We ran r2SCAN with HSE06 band edges on fluorine at the oxygen position (F_O) in tetragonal scheelite LuNbO4 (remark: further charges may be stable) and found that its E_c − ε(+/0) is 1.09 eV.
When F on O's site in fergusonite LaNbO4 (C2/c) (site 8f at 0.15 0.29 0.66) is calculated with r2SCAN with HSE06 band edges, the E_c − ε(+/0) is 0.99 eV and the E_c − ε(0/−) is 0.56 eV.
When W on V's site in Ba2VN3 (Cmce) is calculated with r2SCAN with HSE06 band edges (remark: further charges may be stable), the E_c − ε(+/0) is 0.06 eV.
We ran r2SCAN with HSE06 band edges on nickel at the indium position (Ni_In) in La3InO6 (Cmc21, no. 36) and found that its E_c − ε(2−/3−) is 0.07 eV.